B27 titanium monosilicide was studied in rev-vdW-DF2, where its D(E) averaged from about 0.2 eV below to about 0.2 eV above E_F equals 0.310 states/eV per atom.
The (110) facet of face-centered cubic gold (11.4 Å slab) was studied in r²SCAN, where its D(E) averaged from about 0.2 eV below to about 0.2 eV above E_F equals 0.324 states/eV per atom.
The (111) surface of L12 ScIn3 (Pm-3m) (5.1 Å film) was studied in GGA-PBEsol (remark: doubtful), where its D(E) averaged from about 0.2 eV below to about 0.2 eV above E_F equals 0.988 states/eV per atom.
The (110) facet of CaF2-type cobalt disilicide (11.3 Å slab) was studied in GGA-PBEsol, where its D(E) averaged from about 0.2 eV below to about 0.2 eV above E_F equals 0.462 states/eV per atom.